DFT results

Crystal, Space group, Case, Functional, Remark, Net moment [μB/atom]
tetragonal FePt2Rh, I-4m2, -, GGA-PBEsol, -, 0.87
rhombohedral ZnMn2TiO6, R3, +1.5% (0001) biaxial strain, revPBE0, -, 0.20
tetragonal Mn2FeNi2CoAl2, P-4m2, cell parameters taken from Mn2FeIr2CoAl2, r²SCAN, "doubtful: the run may have ended in a false, metastable or unconverged electronic or spin state", 1.52
cubic Cs2InCrI6, Fm-3m, -, DFT-LDA, not the ground state, 0.30